Computed values

When cubic V2MoCr [F-43m] (under biaxial strain of +3% in the (001) plane) is calculated with GGA-PBEsol, the density of states within about 0.2 eV of the Fermi level is 0.899 states/eV per atom, the mean Fermi velocity is 4.744 10⁵ m/s, the energy relative to the unstrained cell is 29.17 meV/atom and the mean in-plane stress, positive in tension is 11.59 GPa. We ran rVV10 on tetragonal TaVWRu [P4mm] (-4.5% strain along the [110] axis, no transverse cell relaxation) and found that its density of states within about 0.2 eV of the Fermi level is 0.518 states/eV per atom, its mean Fermi velocity is 3.422 10⁵ m/s, its energy relative to the unstrained cell is 40.93 meV/atom and its uniaxial stress, positive in tension is -19.11 GPa.